Computed values

Compound  System  Theory  Remark  Surface-normal component of the infrared intensity per cell [km/mol]
Q³ α-cristobalite SiO$_2$(101) surface (4.9 SiOH nm⁻²)  band of the Si-O stretch of O bonded to Hf and Si (mixed with the symmetric N-C stretch of CH3 bonded to N; the lower in wavenumber of 2 such; one mode per cell) at the reacting site after the step Hf-O-H* + SiH(NMe2)3 → Hf-O-SiH(NMe2)2* + HNMe2 (earlier: HfCl4 binds at O-H and loses Cl as HCl, then H2O replaces the grafted group's Cl with OH, releasing HCl (three times)), in-plane cell area of 1.6 nm²  PBEsol  not checked against measurements; the product may have lower forms  140